We ran r2SCAN with HSE06 band edges on the carbon interstitial (Cᵢ) in cubic CdS [F4̄3m] (remark: a lower state may be missing; an unsure finite-size correction) and found that its zero-phonon line energy E_ZPL for capture of an electron by the defect with charge +3 is 1.27 eV and its relaxation energy for electron capture in charge state +3 is 1.36 eV.

When the bound B–vacancy pair, with the vacancy on the Ti site, in TiSi [Pnma] (B next to 3 Si and 6 Ti, host Si displaced off the lattice sites, including the vacancy's formation, B taken from α-rhombohedral B, removed Ti referred to the pure element) is calculated with PBEsol on rescaled r2SCAN geometries (remark: not checked against measurements), the solution energy without ZPE correction is 3.36 eV.